We ran transition-state theory on rev-vdW-DF2//r2SCAN+rVV10 on the reaction N-H* + HfCp(OMe)3 → N-Hf(C5H5)(OMe)2* + MeOH (HfCp(OMe)3 = (cyclopentadienyl)trimethoxohafnium) at a full inhibitor layer of acetic acid (bound by AcOH + NH2* → C2H3O2* + NH3; 4.3 per nm²), less one molecule per cell, on amorphous Si3N4 with 4.3 NH2 and 4.3 NH per nm² (1.16 nm² cell, gas at 10 Pa) (remark: not checked against measurements; its edge-sharing tetrahedra may be unusually reactive; one patch of a glass that a learned potential made; the slab has a lower form; with estimated vibrations) and found that its lg(r$_{net}$ / s⁻¹) per site, competing pathways excluded, T = 150 °C is -9.3, its lg(r$_{net}$ / s⁻¹) per site, competing pathways excluded, T = 250 °C is -8.8 and its lg(r$_{net}$ / s⁻¹) per site, competing pathways excluded, T = 350 °C is -8.4.
When the reaction RuCpEt(CO)2 → Ru(C5H5)Et(CO)* + CO (RuCpEt(CO)2 = dicarbonyl(cyclopentadienyl)(ethyl)ruthenium) at a full inhibitor layer of bis(dimethylamino)dimethylsilane (bound by SiMe2(NMe2)2 + H* → SiC4H12N* + C2H7N; 0.7 per nm²) on methylated amorphous SiO$_{2}$ with 2.8 Si-CH$_{3}$/nm² and 1.4 OH/nm² (model of SiOCH) (1.45 nm² cell, gas at 10 Pa) is calculated with transition-state theory on rev-vdW-DF2//r2SCAN+rVV10 (remark: not checked against measurements; from a constrained structure, not a true saddle; one patch of a glass that a learned potential made; the slab may have a lower form; with estimated vibrations), the lg(r$_{net}$ / s⁻¹) per site, competing pathways excluded, T = 150 °C is -31.1, the lg(r$_{net}$ / s⁻¹) per site, competing pathways excluded, T = 250 °C is -25.5 and the lg(r$_{net}$ / s⁻¹) per site, competing pathways excluded, T = 350 °C is -21.6.
When the reaction O-H* + AlMe3 → O-AlMe2* + CH4 (AlMe3 = trimethylaluminium) at a full inhibitor layer of aniline (bound by aniline + OH* → C6H6N* + H2O; 4.5 per nm²) on amorphous Al$_{2}$O$_{3}$ film surface with an areal OH density of 7.2/nm² (1.11 nm² cell, gas at 10 Pa) is calculated with transition-state theory on optB88-vdW//r2SCAN+rVV10 (remark: not checked against measurements; one patch of a glass that a learned potential made; the slab has a lower form; with estimated vibrations), the lg(r$_{net}$ / s⁻¹) per site, competing pathways excluded, T = 150 °C is -10.9, the lg(r$_{net}$ / s⁻¹) per site, competing pathways excluded, T = 250 °C is -9.5 and the lg(r$_{net}$ / s⁻¹) per site, competing pathways excluded, T = 350 °C is -8.5.
We ran transition-state theory on r2SCAN+rVV10 on the reaction HfCp(NMe2)3 → C11H22HfN3* + H* (by C-H scission; HfCp(NMe2)3 = (cyclopentadienyl)tris(dimethylamido)hafnium) at a full inhibitor layer of pyridine (bound by pyridine → C5H4N* + ½ H2; 4.7 per nm²) on clean copper (111) surface (1.48 nm² cell, gas at 10 Pa) (remark: not checked against measurements; a product has no bond to the surface, and might desorb; assumes that the H is carried off; the inhibitors move aside, over an unknown barrier; with estimated vibrations) and found that its lg(r$_{net}$ / s⁻¹) per site, competing pathways excluded, T = 150 °C is -25.8, its lg(r$_{net}$ / s⁻¹) per site, competing pathways excluded, T = 250 °C is -21.4 and its lg(r$_{net}$ / s⁻¹) per site, competing pathways excluded, T = 350 °C is -18.3.